R-3m antimony(01-15)/R32 trinickel diselenide (01-12) stack, coincidence cell 4
functional: r2SCAN+rVV10
work of separation: 0.828 J/m²
shortest distance across: 2.40 Å
contact potential: -0.649 eV

Fm-3m palladium(100)/Pnna GeAsSe(001) stack
functional: r2SCAN+rVV10
remark: this method failed a lab check: work of separation
work of separation: 1.76 J/m²

P4/nmm thulium oxyiodide (001) contacted by Fddd titanium disilicide (111)
functional: r2SCAN+rVV10 with HSE06 band edges
remark: this method failed a lab check: a barrier's change between two metals on one substrate; 4f levels left out
electron barrier: 1.84 eV
hole barrier: 2.17 eV

P6/mmm NdGa2(10-11) on Cm ScAl3N4(010) [wurtzite (11-20)]
functional: r2SCAN+rVV10
remark: this method failed a lab check: work of separation
work of separation: 1.35 J/m²

Cmcm indium(I) iodide (010)/P42/mnm tin dioxide (100)
functional: r2SCAN+rVV10 with HSE06 band edges
valence offset (film less substrate): 3.37 eV
conduction offset (film less substrate): 1.93 eV

P63/mmc manganese telluride (0001)/F-43m beryllium telluride (111)B
functional: r2SCAN+rVV10 with HSE06 band edges
valence offset (film less substrate): -0.803 eV
conduction offset (film less substrate): -2.12 eV

P63/mmc Co(0001) on P63/mmc MoTe2(0001)
functional: r2SCAN+rVV10
shortest distance across: 2.51 Å
interface dipole: 0.916 eV

Fm-3m rubidium fluoride (100)/Fm-3m terbium nitride (100)
functional: r2SCAN+rVV10 with HSE06 band edges
remark: 4f levels left out
valence offset (film less substrate): -5.59 eV
conduction offset (film less substrate): 1.42 eV